Crystal	System	Theory	Remark	+2/+1 trap level above the In$_{0.5}$Ga$_{0.5}$As valence band edge [eV]
C on Ga's site with added H near the interface of Al2O3 on cation-terminated In0.5Ga0.5As(001)	2.9 Å into the In0.5Ga0.5As from interface 1, the upper cation-terminated (001) face of In0.5Ga0.5As against Al2O3	HSE06	one site in one model; one charge is only metastable; the defect moves or rebonds away from this site; this method missed its lab check	0.71